Computed values

Q: What does r2SCAN+rVV10, for the best-conducting or the mean polarisation give for CaSc4Se4I2 (P-3m1)?
A: The energy of the lowest-lying plasmon mode for the most conducting or the mean polarization is 2.10 eV.

Q: What does PBEsol, for the best-conducting or the mean polarisation give for Be12SiB6 (Cm) (wavelength: 633, thickness: 10)?
A: The energy of the lowest-lying plasmon mode for the most conducting or the mean polarization is 2.06 eV.

Q: What does r2SCAN, for the best-conducting or the mean polarisation give for Al (P63/mmc)?
A: The energy of the lowest-lying plasmon mode for the most conducting or the mean polarization is 16.07 eV.

Q: What does r2SCAN, for the best-conducting or the mean polarisation give for Y2Sc4SiS5 (C2/m) (remark: above a zero of ε1 at 1.83 eV that is too damped to count)?
A: The energy of the lowest-lying plasmon mode for the most conducting or the mean polarization is 18.39 eV.

Task: estimate the r2SCAN+rVV10, for the best-conducting or the mean polarisation result for K2HfTe2Br (P-3m1) (remark: above a zero of ε1 at 1.24 eV that is too damped to count).
Answer: energy of the lowest-lying plasmon mode for the most conducting or the mean polarization 8.19 eV

Task: estimate the r2SCAN, for the best-conducting or the mean polarisation result for BaPd2Al2 (P4/nmm) (remark: above a zero of ε1 at 5.79 eV that is too damped to count).
Answer: energy of the lowest-lying plasmon mode for the most conducting or the mean polarization 11.58 eV

Q: What does PBEsol, for the best-conducting or the mean polarisation give for Ho5In3Al (P6_3/mcm) (wavelength: 633, thickness: 10) (remark: above a zero of ε1 at 0.33 eV that is too damped to count)?
A: The energy of the lowest-lying plasmon mode for the most conducting or the mean polarization is 12.81 eV.

Q: What does r2SCAN, for the best-conducting or the mean polarisation give for WMn2 (P6_3/mmc) (remark: above a zero of ε1 at 0.22 eV that is too damped to count)?
A: The energy of the lowest-lying plasmon mode for the most conducting or the mean polarization is 22.10 eV.

Q: What does r2SCAN+rVV10, for the best-conducting or the mean polarisation give for Li17Mg5Pd7Ge7Te4 (R3m) (remark: above a zero of ε1 at 1.84 eV that is too damped to count)?
A: The energy of the lowest-lying plasmon mode for the most conducting or the mean polarization is 14.29 eV.

Q: What does r2SCAN+rVV10, for the best-conducting or the mean polarisation give for LaSnS (P4/nmm) (remark: above a zero of ε1 at 2.14 eV that is too damped to count)?
A: The energy of the lowest-lying plasmon mode for the most conducting or the mean polarization is 13.71 eV.

Task: estimate the r2SCAN, for the best-conducting or the mean polarisation result for Na9Cr5O10 (P-3m1) (wavelength: 633, thickness: 10).
Answer: energy of the lowest-lying plasmon mode for the most conducting or the mean polarization 2.11 eV and photon energy for an interband contribution of 1 to the imaginary permittivity (light polarized along the best-conducting direction or polarization-averaged) 0.54 eV

Q: What does r2SCAN, for the best-conducting or the mean polarisation give for MnRuAl2 (Fm-3m) (remark: above a zero of ε1 at 1.89 eV that is too damped to count)?
A: The energy of the lowest-lying plasmon mode for the most conducting or the mean polarization is 20.07 eV.

Task: estimate the r2SCAN, for the best-conducting or the mean polarisation result for PtAu2Al6 (I4/mmm).
Answer: energy of the lowest-lying plasmon mode for the most conducting or the mean polarization 2.59 eV

Task: estimate the r2SCAN, for the best-conducting or the mean polarisation result for Sc11ZrO16 (I4/mmm).
Answer: energy of the lowest-lying plasmon mode for the most conducting or the mean polarization 2.22 eV

Task: estimate the r2SCAN, for the best-conducting or the mean polarisation result for Li2ZnGa (P-43m).
Answer: energy of the lowest-lying plasmon mode for the most conducting or the mean polarization 1.99 eV

Q: What does r2SCAN, for the best-conducting or the mean polarisation give for In5Ga2 (Ibam)?
A: The energy of the lowest-lying plasmon mode for the most conducting or the mean polarization is 11.67 eV.

Task: estimate the r2SCAN, for the best-conducting or the mean polarisation result for AlTi4N5 (I4/mmm) (remark: above a zero of ε1 at 2.64 eV that is too damped to count).
Answer: energy of the lowest-lying plasmon mode for the most conducting or the mean polarization 12.65 eV

Q: What does r2SCAN, for the best-conducting or the mean polarisation give for FeInSn2O6 (R3)?
A: The energy of the lowest-lying plasmon mode for the most conducting or the mean polarization is 1.74 eV.

Q: What does r2SCAN, for the best-conducting or the mean polarisation give for Sc4AlO3 (P6_3/mmc) (remark: above a zero of ε1 at 0.38 eV that is too damped to count)?
A: The energy of the lowest-lying plasmon mode for the most conducting or the mean polarization is 14.17 eV.

Q: What does r2SCAN, for the best-conducting or the mean polarisation give for Sc2SiSe (Cmcm) (remark: above a zero of ε1 at 1.69 eV that is too damped to count)?
A: The energy of the lowest-lying plasmon mode for the most conducting or the mean polarization is 17.71 eV.

Task: estimate the r2SCAN, for the best-conducting or the mean polarisation result for Ca3Al4 (Immm).
Answer: energy of the lowest-lying plasmon mode for the most conducting or the mean polarization 12.45 eV

Task: estimate the r2SCAN, for the best-conducting or the mean polarisation result for Li6Cu16Si7 (Fm-3m) (remark: above a zero of ε1 at 2.19 eV that is too damped to count).
Answer: energy of the lowest-lying plasmon mode for the most conducting or the mean polarization 15.83 eV

Task: estimate the r2SCAN, for the best-conducting or the mean polarisation result for ordered LiCu2Ge0.25Si0.75 (Pm-3m).
Answer: energy of the lowest-lying plasmon mode for the most conducting or the mean polarization 2.09 eV

Task: estimate the r2SCAN, for the best-conducting or the mean polarisation result for Sr21La6O26 (Immm).
Answer: energy of the lowest-lying plasmon mode for the most conducting or the mean polarization 1.67 eV

Task: estimate the r2SCAN, for the best-conducting or the mean polarisation result for Li2PtAl3O6 (P6_3/mmc) (remark: above a zero of ε1 at 1.86 eV that is too damped to count).
Answer: energy of the lowest-lying plasmon mode for the most conducting or the mean polarization 4.07 eV

Task: estimate the r2SCAN, for the best-conducting or the mean polarisation result for W3O8 (Pbam).
Answer: energy of the lowest-lying plasmon mode for the most conducting or the mean polarization 2.17 eV

Q: What does r2SCAN+rVV10, for the best-conducting or the mean polarisation give for Sr2LaSi5 (Cmcm) (remark: above a zero of ε1 at 2.26 eV that is too damped to count)?
A: The energy of the lowest-lying plasmon mode for the most conducting or the mean polarization is 13.53 eV.

Q: What does r2SCAN, for the best-conducting or the mean polarisation give for Na3Pd (Pnma)?
A: The energy of the lowest-lying plasmon mode for the most conducting or the mean polarization is 6.32 eV.

Task: estimate the r2SCAN+rVV10, for the best-conducting or the mean polarisation result for Zr3Al3C5 (P6_3/mmc) (wavelength: 690, thickness: 10).
Answer: energy of the lowest-lying plasmon mode for the most conducting or the mean polarization 1.08 eV and photon energy for an interband contribution of 1 to the imaginary permittivity (light polarized along the best-conducting direction or polarization-averaged) 1.21 eV

Q: What does r2SCAN+rVV10, for the best-conducting or the mean polarisation give for YScTe6 (Amm2)?
A: The energy of the lowest-lying plasmon mode for the most conducting or the mean polarization is 16.63 eV.

Task: estimate the r2SCAN, for the best-conducting or the mean polarisation result for Zn3Ta2Se3 (Pmc2_1) (wavelength: 555, thickness: 200) (remark: above a zero of ε1 at 1.02 eV that is too damped to count).
Answer: energy of the lowest-lying plasmon mode for the most conducting or the mean polarization 17.83 eV

Q: What does r2SCAN+rVV10, for the best-conducting or the mean polarisation give for ZrN (R-3m) (remark: above a zero of ε1 at 2.47 eV that is too damped to count)?
A: The energy of the lowest-lying plasmon mode for the most conducting or the mean polarization is 14.54 eV.